{"compound": "HgGaAlSe2S2", "space_group": "C2, monoclinic", "method": "r²SCAN+rVV10", "volume [Å³ per atom]": 23.9}
{"compound": "FeTiTe3", "space_group": "P21/m", "method": "r²SCAN+rVV10", "volume [Å³ per atom]": 27.1}